Calculated properties

At the GGA-PBEsol level, TaRhCo4 (F-43m) shows a K0 of 248 GPa.
According to B3LYP, CdHgZn2Te4 (Cm, No. 8) has a K0 of 38 GPa.
According to PET-MAD-S 1.6 (machine-learned potential), Ti3SnN2 (P6_3/mmc, No. 194) has a K0 of 162 GPa.
According to PET-OMat-S (machine-learned potential), HfNb4 (C2/m, No. 12) has a K0 of 145 GPa.
At the HSE level, WTa2Mo3 (Cmm2) shows a K0 of 263 GPa.
According to GGA-PBEsol, InPS2Se2 (C2) has a K0 of 20 GPa.
At the PET-MAD-S 1.6 (machine-learned potential) level, HfZrGe2O8 (Cmmm, No. 65) shows a K0 of 231 GPa.
According to PET-OMat-S (machine-learned potential), PdNiSn4 (R-3m, No. 166) has a K0 of 74 GPa.
According to SevenNet-l3i5 (machine-learned potential), WTi2VC4 (Pmm2, No. 25) has a K0 of 251 GPa.
At the GGA-PBEsol level, CaLaAsTe (R3m, No. 160) shows a K0 of 52 GPa.
At the PET-OMAD-S (machine-learned potential) level, Ti4Pt4SnSi3 (I-42m, No. 121) shows a K0 of 162 GPa.
According to GGA-PBEsol, Mo3Ag (P2/m, No. 10) has a K0 of 211 GPa.